{"formula": "bare Ru(0001)", "case": "surface Ru atom (bonded to 9 Ru, and to N of the adsorbate; 0.1 Å above the adsorbate-free surface's top heavy atom) beside intact adsorbed trimethyl(pyrrolidino)silane, coverage 0.99 per nm²", "xc": "r²SCAN ΔSCF on r²SCAN+rVV10 geometries", "remark": "its lab check passed, but had no case like this", "Ru 3d5/2 core-level binding energy relative to EF (calibrated against one experimental peak) [eV]": 279.74, "Ru 3d5/2 relative binding energy (substrate line set to zero) [eV]": -0.25, "initial-state component of the Ru 3d5/2 binding energy shift with respect to the substrate line [eV]": -0.20, "Ru 3d5/2 core-level shift from the substrate line (final-state part only) [eV]": -0.05}
{"formula": "reduced-density amorphous InGaZnO4 (ρ = 4.75 g cm⁻³)", "case": "O atom (bonded to 2 Ga and 1 Zn; 2.87 Å from the defect) at an O vacancy holding one H (charge -1; as H on metal; the missing O was bonded to 2 In and 1 Ga; nearest metals Ga at 1.6 Å, In at 2.3 Å, Ga at 3.3 Å, In at 3.6 Å and In at 3.7 Å)", "xc": "r²SCAN", "remark": "such values missed their lab check; a learned potential made the glass; metals trap two of the electrons, and in HSE06 such forms are almost never as stable as charge +1", "oxygen-17 quadrupolar coupling C_Q [MHz]": 5.30, "electric-field-gradient (EFG) asymmetry η": 0.58}
{"formula": "the reaction HBr* → Br* + H* on Si/Ti-terminated C54-TiSi2(131) (axes a < b < c)", "xc": "RPBE//rev-vdW-DF2", "remark": "the saddle is mainly another motion than the bond's breaking", "transition-state energy referenced to the vapour-phase reactant [eV]": 0.24}
{"formula": "B- and P-doped silica glass with B:P:Si = 3:2:14 (simulated as Si28B6P4O75)", "case": "reaction Si-O + HF → Si-F + H-O of one molecule with one Si-O bond, one bond selected for low ETS, r = 1.63 Å, CN(attacked Si) = 4 O, CN(leaving O) = 2 Si, θ(Si–O–Si) = 126°", "xc": "r²SCAN on r²SCAN+rVV10 geometries", "remark": "barely checked against measurements; the glass is a bond-switching model; probably about 0.2 eV too low, to judge by coupled cluster on molecules; the highest of 2 saddles", "reaction barrier measured from the free molecule and the empty glass [eV]": 0.64, "ΔE‡ relative to the molecule's lowest minimum beside the bond [eV]": 0.81}
{"formula": "NO adsorbed on the hydroxylated monoclinic HfO2 (-111) surface (2.3 terminal OH/nm² and 2.3 bridging OH/nm²)", "case": "undissociated, 0.76 molecules/nm²", "xc": "r²SCAN+rVV10", "Bader charge on the adsorbate (net, positive for electron loss) [e]": -0.03, "adsorbate-induced shift of the vacuum level [eV]": -0.12, "absolute Hirshfeld spin moment of the adsorbate [μ_B]": 0.92}
{"formula": "α-cristobalite SiO2(101) with 4.9 single silanols per nm²", "case": "reaction Hf-O-H* + Hf(NMe2)4 → Hf-O-Hf(NMe2)3* + HNMe2 (next cycle's ligand exchange; following O-H* + HfCl4 → O-HfCl3* + HCl and then O-HfCl3* + H2O → O-HfCl2(OH)* + HCl and then O-HfCl2(OH)* + H2O → O-HfCl(OH)2* + HCl and then O-HfCl(OH)2* + H2O → O-Hf(OH)3* + HCl; the grafted Hf is bonded to one O and one OH of the surface), 1.63 nm² cell", "xc": "r²SCAN+rVV10", "remark": "other bonds change too", "transition-state Bader charge of the reacting O atom [e]": -1.34, "transition-state Bader charge of the reacting H atom [e]": 0.58, "transition-state Bader charge of the reacting Hf atom [e]": 2.51, "transition-state Bader charge of the reacting N atom [e]": -1.25}
{"formula": "dissociation of adsorbed BH2F into adsorbed BH2 and F on Mo(111)", "xc": "RPBE//rev-vdW-DF2", "activation energy from the adsorbed reactant [eV]": 0.05, "transition-state energy referenced to the vapour-phase reactant [eV]": -1.25}
{"formula": "In-Zn-O in the amorphous phase (In:Zn at. ratio 1:5)", "case": "O atom (bonded to 1 In and 3 Zn; 3.47 Å from the defect) at interstitial H (charge -1; as H on metal; nearest metals Zn at 1.6 Å, Zn at 1.7 Å, Zn at 2.7 Å, Zn at 2.7 Å and Zn at 2.8 Å)", "xc": "r²SCAN", "remark": "not checked against measurements; a learned potential made the glass; usually not the lowest form at this charge; without the cell's charged background, about 0.2 eV higher per unit of positive charge; with the core hole its sign may differ", "O 1s binding energy shift without final-state effects, relative to the O average in the defect-free film [eV]": 0.54, "defect-induced initial-state shift in the O 1s binding energy of the same atom [eV]": -0.01}
{"formula": "sapphire (alumina)", "case": "Ge dopant on an Al site paired with a vacant O site, charge -1, atom: Al with 5 O at 1.86 to 2.01 Å, 1.8 Å from the defect", "xc": "r²SCAN ΔSCF", "remark": "such values missed their lab check, which had only other elements", "Al 2p binding energy shift with respect to the pristine bulk [eV]": -1.40, "initial-state contribution to the Al 2p core-level shift relative to the perfect crystal [eV]": -0.50, "core-hole screening component of the aluminum 2p XPS chemical shift vs. the defect-free crystal [eV]": -0.90}
{"formula": "In-Ga-Zn oxide (amorphous, 2:1:2 metal atomic ratio)", "case": "Ga atom (bonded to 5 O; 3.02 Å from the defect) at interstitial H (charge +1; as a hydroxyl; nearest metals In at 2.5 Å, Ga at 2.7 Å, In at 2.7 Å, In at 2.9 Å and Ga at 2.9 Å)", "xc": "HSE06 on r²SCAN geometries", "remark": "such values missed their lab check; a learned potential made the glass", "⁷¹Ga quadrupolar coupling constant C_Q [MHz]": -16.7}
{"formula": "β-silicon nitride", "case": "Au interstitial", "xc": "DD-RSH-CAM", "minimum Au–N interatomic distance in charge state +2 [Å]": 2.37, "minimum Au–N interatomic distance in charge state +1 [Å]": 2.36, "minimum Au–N interatomic distance in charge state 0 [Å]": 2.53, "minimum Au–Si interatomic distance in charge state -1 [Å]": 2.62}
{"formula": "amorphous Ta2O5 surface bearing 4.7 OH groups per nm²", "case": "reaction OH* + AcOH → OAc* + H2O (AcOH = acetic acid), lateral cell area: 1.27 nm²", "xc": "HSE06-D3(BJ)//r²SCAN+rVV10", "remark": "r2SCAN+rVV10 missed its lab check on barriers; an approximate top, which may be no true saddle; one patch of a glass that a learned potential made; the slab has a lower form", "activation barrier from the adsorbed state [eV]": 0.44, "apparent activation energy relative to the separated reactants [eV]": -1.07}
{"formula": "bare Si(100)-p(2×2) buckled-dimer surface", "case": "etch step CF4(g) → CF3 (on 1 Si) + F (on 1 Si) (CF4 breaking its C-F bond), lateral cell area of 1.18 nm²", "xc": "HSE06-D3(BJ)//r²SCAN+rVV10", "remark": "not checked against measurements; a lower path may exist", "activation energy from the adsorbed state [eV]": 1.48, "ETS relative to the separated reactants [eV]": 1.32, "backward reaction barrier [eV]": 4.11, "overall energy barrier (largest energy rise from any state to any later state) [eV]": 1.48}
{"formula": "Ga-Zn-O in the amorphous phase (Ga:Zn at. ratio 2:1)", "case": "O atom (of a hydroxyl; neighbours Ga at 1.91 Å (which has 4 O), Ga at 2.02 Å (4 O); H at 0.975 Å; 0.97 Å from the defect) at an O vacancy holding two H (charge +2; as one H on metal and a hydroxyl; the missing O was bonded to 3 Ga; nearest metals Ga at 1.6 Å, Ga at 2.0 Å, Ga at 2.7 Å, Ga at 3.4 Å and Ga at 3.4 Å)", "xc": "LAK ΔSCF on r²SCAN geometries", "remark": "a learned potential made the glass; includes a lasting rearrangement of the glass; without the cell's charged background, about 0.2 eV higher per unit of positive charge", "XPS chemical shift ΔEb of the O 1s level relative to its mean in the defect-free film [eV]": 1.87}
{"formula": "nitrogen adatom on CH3C-precovered rhodium (111) (5.0 × 10¹⁴ CH3C per cm²)", "case": "simulation cell of 1.01 nm² in the surface plane", "xc": "rev-vdW-DF2", "remark": "this method missed its lab check on clean surfaces", "ΔE_form (ref. NH3(g) and H2(g)) [eV]": 0.54, "adsorption energy penalty vs. the clean surface (positive = weaker binding) [eV]": 0.19}
{"formula": "monoclinic (P21/c) HfO2 with Gd on 6.25% of the cation sites and compensating vacancies on 1.56% of the O sites", "case": "clamped to the polar phase's (001) plane at +3% biaxial strain, in its own lowest orientation, one quasi-random Hf30Gd2O63 cell", "xc": "PBEsol", "remark": "not checked against measurements", "smallest pseudocubic lattice constant [Å]": 5.111, "intermediate edge length of the pseudocubic cell [Å]": 5.187, "maximum pseudocubic lattice parameter [Å]": 5.404}
{"formula": "gaseous Mo(NtBu)2Me", "case": "name: bis(tert-butylimido)(methyl)molybdenum", "xc": "ωB97M-V without VV10//ωB97X-D3(BJ)", "electric dipole moment [D]": 0.74}
{"formula": "In-Zn-O in the amorphous phase (In:Zn at. ratio 1:1)", "case": "O atom (bonded to 2 In and 2 Zn at 1.98 to 2.18 Å), pristine structure from quench run 3", "xc": "r²SCAN with semicore states", "remark": "such values missed their lab check; a learned potential made the glass", "oxygen-17 quadrupolar coupling C_Q [MHz]": 3.56}
{"formula": "aqueous cleavage of the Si-O bond of Si(OH)3-OAs(OH)2 (a cluster model of arsenic-doped oxide) by water (helped by H3PO4)", "case": "3 additional explicit water molecules, 1 M etchant, associative mechanism", "xc": "r²SCAN-D4/SMD//B3LYP-D4", "remark": "this method missed its lab check", "Gibbs energy of activation at 25 °C taken as the largest increase from the reactants or any preceding minimum [kJ/mol]": 62.3, "lg(k/s⁻¹) per bond from Eyring theory at 25 °C and c(etchant) = 1 mol/L": 1.9}
{"formula": "gas-phase dissociative electron attachment e⁻ + HfCl(NMe2) → HfCl + NMe2⁻", "xc": "ωB97M-V//ωB97X-D3(BJ)", "remark": "not checked against measurements; the spin-orbit correction may lower a closed shell slightly too much", "thermodynamic threshold (T = 0 K) [eV]": 3.57}
{"formula": "the reaction Ir(acac)2* → Ir(acac)* + acac* on Si-terminated IrSi(011) (axes b < a < c)", "case": "acac: acetylacetonate", "xc": "optB88-vdW//rev-vdW-DF2", "remark": "this method puts whole depositions too far uphill", "reaction energy relative to isolated adsorbed species, without coadsorbate interactions [eV]": -0.28}
{"formula": "the gas-phase reaction PtF4 → PtF3 + F", "xc": "ωB97M(2)//PBE0-D3(BJ)", "remark": "not checked against measurements; spin-orbit coupling is treated only roughly", "bond-breaking enthalpy at 298 K [kJ/mol]": 277.5}
{"formula": "regular Sn-Al bond with added H near the interface of amorphous Al2O3 on SnO(001)", "case": "0.7 Å from interface 1 on the SnO side", "xc": "r²SCAN+rVV10", "remark": "one site in one model; the passivant doesn't stay bonded at the defect; the defect moves or rebonds away from this site; not checked against measurements", "binding energy (positive if bound) relative to interstitial H 5.3 Å into the SnO (Fermi level at the VBM of SnO) [eV]": 0.77, "binding energy (positive if bound) relative to interstitial H 5.3 Å into the SnO (Fermi level at mid-gap of SnO) [eV]": 0.77, "binding energy (positive if bound) relative to interstitial H 5.3 Å into the SnO (Fermi level at the CBM of SnO) [eV]": 0.77}
{"formula": "3C-SiC", "sg": "F-43m", "case": "Co on C's site, charge +1, Co relaxed off the site, like an interstitial beside a vacancy, no free-carrier scattering, 1e20 defects/cm³, 300 K, relaxation-time approximation", "xc": "PBEsol (partly with r²SCAN force constants) + T-matrix and Boltzmann transport", "remark": "the same calculation in r2SCAN missed its lab check on dopants that give free carriers; the defect's scattering is probably a little low; may not be converged in the phonon mesh; from a small supercell, whose images affect the defect strongly; rough, as a distortion around the defect is nearly unstable", "ν at 50% cumulative κL [THz]": 4.1, "phonon mean free path Λ corresponding to a normalized cumulative thermal conductivity of 50% [nm]": 220}